First-principles data

1. tetragonal Br1 Cl4 I1 Rb2 Se1 in I4mm, tetragonal, strained +2.25% in shear between [100] and [001]: PBEsol (remark: without LO-TO splitting) highest zone-center phonon 264 cm-1
2. rhombohedral La1 Na1 O6 Sn2 in R3, rhombohedral: PBEsol (remark: without LO-TO splitting) highest zone-center phonon 726 cm-1